Crystal & Case & Functional & Remark & Intensity-weighted band center in the harmonic approximation [cm-1] \\
\hline
a-SiO$_2$ with 4.1 surface OH sites per nm² & band of the rock of CH3 bonded to N (mixed with the rock of CH3 bonded to C; the higher in wavenumber of 2 such; 2 modes per cell) at the reacting site before the step (O)2Hf(NEtMe)2* + H2O → (O)2Hf(NEtMe)(OH)* + HNEtMe (earlier: Hf(NEtMe)4 binds at O-H and loses NEtMe as HNEtMe, then the grafted group loses NEtMe as HNEtMe to another O-H), 1.5 nm² cell & PBEsol & such values missed their lab check in r2SCAN+rVV10; one small patch, and a learned potential made the glass & 1194 \\